Calculated properties

At the r²SCAN level, Sc$_2$HfO (Cmmm) shows an energy of formation of -1.55 eV per atom. At the SOGGA level, BSi2As (I-42d) (+1% biaxial strain in the (100) plane, other dimensions held) (remark: without LO-TO splitting) shows a top optical phonon of 734 cm⁻¹. According to r²SCAN, CaAlGaTe$_4$ (Ama2) has an energy of formation of -0.87 eV per atom. At the HISS level, Ba$_2$IrZnN (P4/mmm) shows a volume of 25.3 Å³ per atom. According to HSE, KCs$_4$CuO$_2$Se (P4/mmm) has a theoretical band gap of 2.07 eV. At the MACE-MPA-0 (machine-learned potential) level, K$_3$AuSe$_2$ (R$\bar{3}$c) shows an energy of formation of -0.99 eV per atom. According to GGA-PBEsol, MoFe2Si (I4/mmm) has a lattice constant a of 4.046 Å, a lattice constant c of 5.717 Å, a density of 8.365 g/cm³, a mean distance to the nearest neighbour of 2.477 Å and a mean distance from Mo to its 8 nearest neighbours of 2.477 Å. At the PBE0 level, SnPb2O4 (P1) (+3% biaxial strain in the (001) plane) shows a theoretical smallest direct gap of 3.513 eV. According to BEEF-vdW, Hf$_6$NiAl$_2$ (P$\bar{6}$2m) has an energy of formation of -0.34 eV per atom. At the r²SCAN level, K$_6$B$_2$AsP$_3$ (P1) shows a hole mass (harmonic mean over directions) of 1.165 m_e, a highest zone-centre vibration of the computed cell of 1128 cm⁻¹ and an energy of mixing from K3BP2 and K3BAs2 in the C2/c structure of 0.251 meV/atom. According to PET-MAD-S 1.6 (machine-learned potential), Ta$_2$ZrCN$_2$ (P3m1) has a volume of 11.4 Å³ per atom. At the r²SCAN level, Y$_2$InGaSe (Cm) (remark: doubtful: two programs disagree under PBEsol) shows an energy of mixing from Y2Ga2Se and Y2In2Se in the R-3m structure of 12.79 meV/atom.